crystal  system  functional  remark  result
clean As-terminated Si(001)-(2×1)  reaction P (adatom) + As (top layer) → P (top layer) + As (adatom) (an adatom's exchange into the top layer), lateral cell area of 2.36 nm²  HSE06-D3(BJ)//r²SCAN+rVV10  not checked against measurements  energy of reaction 0.82 eV; reaction energy to the product at the most stable site found -0.23 eV
gas-phase reaction In(OtBu)3 → In(OH)(OtBu)2 + Me2C=CH2  -  transition-state theory on PBE0-D3(BJ)  not checked against measurements  log10 of the first-order rate coefficient at the high-pressure limit, in s⁻¹, at 200 °C -11.8; log10 of the first-order rate coefficient at the high-pressure limit, in s⁻¹, at 300 °C -7.1; log10 of the first-order rate coefficient at the high-pressure limit, in s⁻¹, at 400 °C -3.8
c-silicon  Fᵢ–v(Si) pair, charge 0, spin 1/2, about Cs symmetry, nucleus: Si with 4 Si at 2.35 to 2.36 Å, 3.72 Å from the atom with the most spin  DFT-HSE06  -  spin density integrated over the atom's Voronoi cell 0.040 electrons; s-orbital spin population in the atom's PAW sphere 0.004 electrons; p contribution to the site's PAW-sphere spin magnetisation 0.012 electrons; Nd↑ − Nd↓ in the atom's PAW sphere 0.002 electrons
Rh_2/θ-TaN(0001) with 1 ML NH occupying the next N sites  most favorable stacked or standing-up configuration  DFT-PBEsol  an idealized termination  closest Rh···Rh contact within the cluster 2.26 Å; d_min(N_surf) 2.04 Å; overall charge state of the cluster from Bader charge analysis 0.11 e; total Hirshfeld spin moment of the cluster 2.1 μ_B; binding energy of the cluster to the surface, relative to the free cluster in the same frozen geometry (positive if bound) 1.88 eV
gaseous AlMe2(PH3)  name: dimethyl(phosphine)aluminium  binary-encounter-Bethe (BEB) theory on Hartree-Fock orbitals with an ωB97M-V threshold  not checked against measurements  total ionization cross section at an incident electron energy of 8 eV 0.886 Å²; total ionization cross section at an incident electron energy of 10 eV 1.55 Å²; total ionization cross section at an incident electron energy of 12 eV 2.39 Å²; total ionization cross section at an incident electron energy of 15 eV 3.94 Å²; total ionization cross section at an incident electron energy of 20 eV 7.46 Å²; total ionization cross section at an incident electron energy of 30 eV 11.8 Å²
gaseous Te(CF3)⁺  triplet, cation of: (trifluoromethyl)tellurium  ωB97X-D3(BJ)  -  r(Te-C) 2.237 Å
dissociation of adsorbed SiH₃OH into adsorbed SiH₃ and OH on the Si-terminated (112) surface of tetragonal WSi₂  -  harmonic transition-state theory on rev-vdW-DF2  this method missed its lab check on barriers  base-10 logarithm of the forward reaction rate constant in s⁻¹ at 200 °C 7.6; base-10 logarithm of the forward reaction rate constant in s⁻¹ at 300 °C 8.2; base-10 logarithm of the forward reaction rate constant in s⁻¹ at 400 °C 8.7; log10 of the backward rate constant in site⁻¹ s⁻¹ at 300 °C and unit coverages -1.0; log10 of the reactive sticking probability at 300 °C -3.3
the reactant complex of the gas-phase abstraction Ni(dmap)2 + OH → Ni(CH3N(CH3)CH2C(CH3)O)(dmap) + H2O  doublet; dmap: 1-dimethylamino-2-propoxide  ωB97M-V//ωB97X-D3(BJ)  not checked against measurements  enthalpy relative to the separated reactants at 298 K -130.4 kJ/mol
wurtzite AlN co-doped with Mg (16.7% of cation sites) and Ta (8.33% of cation sites)  (0001) epitaxial film, biaxial strain of -1%, alloy modelled by one Al₃₆Mg₈Ta₄N₄₈ SQS, spatially uniform P reversal passing through hexagonal BN-like layers  r²SCAN+rVV10  -  average anion displacement relative to the cations 1.205 Å; effective charge per anion over the polarisation reversal path -2.98 e
bare rutile TiO2(110)  ordered monolayer of the phosphonic acid C12H27O3P (R-PO(OH)2 → RPO3H* + H*, R = dodecyl, H* on a surface anion), 5.23 molecules per nm², 2 per cell  rev-vdW-DF2  not checked against measurements; sensitive to the slab's thickness; not every molecule is bonded to the surface; protons moved, so the layer isn't quite the equation's product  monolayer formation energy per molecule from the uncoated substrate and the vapor (negative values favorable) -2.77 eV; area-normalized reaction energy with respect to the uncoated substrate and the vapor (negative values favorable) -14.5 eV/nm²
an isolated pair of neutral Ti and As atoms  lowest electronic state found, positive if the As end is positive  scalar-relativistic r²SCAN  -  dipole at 0.6 Å internuclear separation -3.31 D; dipole at 0.7 Å internuclear separation -3.47 D; dipole at 0.8 Å internuclear separation -4.50 D; dipole at 0.9 Å internuclear separation -3.90 D; dipole at 1 Å internuclear separation -0.26 D; dipole at 1.1 Å internuclear separation -1.16 D
SiO₂ on (11-20)-oriented SiC (4H polytype)  C atom (bonded to 1 C at 1.47 Å and 3 Si at 1.79 to 1.82 Å; bonded to the added C; 7.3 Å into the 4H-SiC from the interface) at interstitial C (charge -2; 6.5 Å into the 4H-SiC from the interface) in a stack  HSE06 ΔSCF  atoms' shifts narrowly missed their lab check; one small model of the interface  C 1s XPS chemical shift from the mean binding energy in the defect-free 4H-SiC interior -1.82 eV